First-principles data

1. monoclinic C₂H₃K₂O₅P (#14): r²SCAN + spin-orbit coupling valence spin splitting 0.00 meV, valence spin splitting coefficient α 0.00 eV Å, conduction spin splitting 0.00 meV, conduction spin splitting coefficient α 0.00 eV Å